Simulation summary

With G0W0@ωB97X-D3(BJ)//ωB97X-D3(BJ), we obtain for gaseous SbH2(NHtBu) (name: (tert-butylamido)dihydridoantimony) a BE of occupied level 1 (levels counted from the highest, degeneracies grouped) of 8.8 eV. With LAK ΔSCF on r2SCAN geometries, we obtain for an In atom (with a share of the trapped electrons; neighbours O at 2.07, 2.10, 2.11 and 2.21 Å; nearest metal Ga at 2.61 Å; 4.79 Å from the defect) at interstitial H (charge -1; as a hydroxyl; nearest metals Ga at 2.5 Å, Ga at 2.6 Å, In at 2.8 Å, Ga at 2.8 Å and Ga at 3.6 Å) in amorphous In-Ga-Zn-O (In:Ga:Zn = 1:4:1) (remark: not checked against measurements; a learned potential made the glass; metals trap two of the electrons, and in HSE06 such forms are almost never as stable as charge +1; without the cell's charged background, about 0.2 eV higher per unit of positive charge) an In 3d BE shift vs. mean In BE of the defect-free film of -0.19 eV. Calculations on the reaction Si-H + HBr → Si-Br + H2 of one molecule with one Si-H bond in hydrogenated amorphous silicon (a-Si:H) containing 10% hydrogen (H12Si108 supercell) (attack on Si at one representative 1.5 Å bond, its nearest-neighbour distances being 1.50 Å to H and 2.38, 2.39 and 2.41 Å to Si, with the outgoing H attached to 1 Si) with r2SCAN+rVV10 (remark: barely checked against measurements; a learned potential made the glass; some cells of the glass have a lower form; probably about 0.2 eV too low, to judge by coupled cluster on molecules) yield a TS energy (relative to the isolated molecule and bare glass) of 1.31 eV. Calculations on an interstitial O atom near the interface of a SiO2 layer on Si(111) (0.4 Å into the Si from interface 2, bonded to 2 Si at charge 0) with DFT-HSE06 (remark: one site in one model) yield a spin-only total magnetic moment of the supercell, charge state 0 of 0.00 μ_B, a d(O–Si), shortest bond of the O atom, q = 0 of 1.619 Å and a partial charge of the oxygen atom from intrinsic atomic orbitals, charge state 0 of -0.90 e. Calculations on polar orthorhombic (Pca21) HfO2 with Pr on 12.5% of the cation sites and compensating vacancies on 3.12% of the O sites (stress-free, one quasi-random Hf28Pr4O62 cell, uniform polarization reversal with oxygen crossing the cation planes, through Pbcm) with r2SCAN+rVV10 (remark: the polar phase is strongly distorted; includes an atom's hop to another site) yield an average anion displacement relative to the cations of 0.826 Å and an effective charge per anion over the polarization reversal path of -2.00 e. Calculations on an ordered monolayer of the carboxylic acid C13H26O2 (R-COOH → RCOO* + H*, R = dodecyl, H* on a surface anion) on clean RuO2(110) surface (surface density 3.4 molecules per nm², 2 in each cell) with r2SCAN+rVV10 on rev-vdW-DF2 geometries (remark: this kind of calculation missed its lab check; r2SCAN+rVV10's magnetism here may be an artefact; such changes were mostly too negative; without spin, though the layer may be magnetic) yield a coating-induced work function change of -0.76 eV. Calculations on the reaction Ga-O + HF → Ga-F + H-O of one molecule with one Ga-O bond in amorphous Ga2O3 (mean over 3 typical bonds) with rev-vdW-DF2 on r2SCAN+rVV10 geometries (remark: the same calculation in r2SCAN+rVV10 missed its lab check on reaction energies; a learned potential made the glass; the search is unsure in glasses with a metal; many such bonds gave no path; at some sites the attacked bond doesn't fully break; at some sites it includes a lasting rearrangement of the glass) yield a reaction energy relative to the gas-phase molecule and the pristine glass (negative = exothermic) of -0.17 eV. Calculations on the etch step *TiCl2 + HF(g) → *TiCl2-F + H (on 1 O), where F is shared with Ti (HF splitting its H-F bond) on (110)-oriented rutile TiO2 whose chlorinated surface holds 2.6 terminal and 2.6 bridging Cl ligands per square nanometre (Ti–O = 1.83/1.84/1.96/2.01 Å and Ti–Cl = 2.47/2.50 Å for one Ti of the site before the step, 1.15 nm² supercell) with r2SCAN+rVV10 (remark: not checked against measurements; includes the strain of a crowded layer; other bonds change too; sensitive to the slab's thickness; the product isn't quite the equation's) yield a reaction energy relative to the separated reactants of -0.92 eV. Calculations on the O atom (of those within 4 Å) whose 1s level changes most at an O vacancy (charge 0) in amorphous Ga-Zn-O with Ga:Zn = 1:2 with r2SCAN with half a core hole (remark: such values missed their lab check; a learned potential made the glass; some sites include a lasting rearrangement of the glass) yield a photon energy at which the O K-edge absorption cross-section rises to 0.25 Mb (mean of 28 sites, 1 eV broadening, calibrated on the experimental ZnO peak) of 531.94 eV, a min E_onset of the O K edge (28 sites, σ_abs = 0.25 Mb, broadening 1 eV, aligned to exp. ZnO peak) of 530.99 eV, an onset energy E_onset of the O K absorption edge at 0.25 Mb (largest of 28 site values, 1 eV broadening, calibrated against the measured ZnO peak) of 533.29 eV, a standard deviation (1σ) of the O K-edge absorption onset over 28 sites of 0.55 eV, an average O K-edge NEXAFS onset energy (6 sites each bonded to 2 Ga and 1 Zn, 0.25 Mb cross-section criterion, 1 eV broadening, aligned using the experimental ZnO peak) of 532.38 eV and an average O K-edge NEXAFS onset energy (5 sites each bonded to 1 Ga and 2 Zn, 0.25 Mb cross-section criterion, 1 eV broadening, aligned using the experimental ZnO peak) of 532.07 eV. Calculations on TaCl5* → TaCl4* + Cl* on H-precovered, Al-terminated Al3Ta(110) (17.2 H/nm²) (A = 1.4 nm²) with RPBE//rev-vdW-DF2 (remark: the surface itself rearranges; it may split as it lands; the search may have missed a lower arrangement of the layer; may include a further rebuilding of the surface) yield an ETS − EIS, with the adsorbed reactant as initial state of 0.20 eV. With HISS, we obtain for O at an interstitial site in amorphous In-Ga-Zn oxide (In:Ga:Zn = 2:1:2 at. ratio) (where the defect of charge 0 is a peroxide species, first O coordinated to Zn at 1.95 Å and In at 2.14 Å, second to In at 2.17 and 2.34 Å) (remark: a learned potential made the glass; not checked against measurements, and a related check on crystals missed; one site in one model) a (0/−2) transition level below the conduction band of 0.98 eV. With PBEsol on rescaled r2SCAN geometries, we obtain for (111) cleavage through a layer of substitutional Sc on Co sites in cobalt disilicide (No. 225) (CaF2-type structure, Sc areal density 2.05 nm⁻² or 1 per 4 in-plane primitive cells, neutral supercell, cut between layers spaced 1.53 Å, Si outermost on both faces) (remark: not checked against measurements) a rigid ΔW_sep per Sc atom (doped minus pure crystal) of -1.19 eV, an ideal cleavage strength (rigid separation, estimated at the opening where the r2SCAN stress peaks) of 27.0 GPa and a relative change in cohesive strength vs. the pure crystal (estimated at the r2SCAN peak-stress separation) of -7.6 %.